* LaPd2Ge2 (I4/mmm, No. 139): PBE density of electronic states g(E) within roughly 0.2 eV on either side of the Fermi level 0.566 states/eV per atom
* Ag4S3 (R-3m, No. 166): PBEsol density of electronic states g(E) within roughly 0.2 eV on either side of the Fermi level 0.605 states/eV per atom
* δ3-MoN, ε_biax = +1.2% in the (0001) plane: PBE density of electronic states g(E) within roughly 0.4 eV on either side of the Fermi level 0.398 states/eV per atom, energy difference ΔE with respect to the unstrained lattice 5.005 meV/atom, mean in-plane stress (negative in compression) 6.716 GPa
* hexagonal close-packed Ca, input structure: Cmcm, No. 63: PBE ρλ figure of merit for c-axis transport 13.82 10⁻¹⁶ Ω m²
* Sn3SiC4 (P-43m, No. 215), ε_biax = +0.5% in the (001) plane: PBE calculated direct band gap 1.726 eV
* Ti2Ag (I4/mmm, No. 139), ε_[110] = +3%, uniaxial: PBEsol (remark: without LO-TO splitting) highest phonon wavenumber at q = 0 (without LO–TO splitting) 301 1/cm
* TaOSe (Pmn21, No. 31): r²SCAN (remark: doubtful: it includes the strain energy of another functional's geometry) E_f -1.5 eV/atom
* In3B4As3Sb4 (R3m, No. 160): PET-OMAD-S (machine-learned potential) G_VRH 24.30 GPa, E_VRH 65.29 GPa, C11 97.53 GPa, C12 41.82 GPa, C13 55.84 GPa, C33 138.4 GPa